Simulation summary

CaB4O7 (space group Cmcm), +2.4% biaxial strain in the (001) plane by r2SCAN => calculated lowest direct band-gap energy E_dir 7.356 eV